First-principles data

We ran r2SCAN+rVV10 on NaCaAs [F-43m] and found that its electron effective mass is 0.62 electron masses.
When HfV4Mo [F-43m] is calculated with r2SCAN meta-GGA, the mean Bader charge (Hf) is 1.20 e, the mean Bader charge (V) is -0.11 e and the mean Bader charge (Mo) is -0.75 e.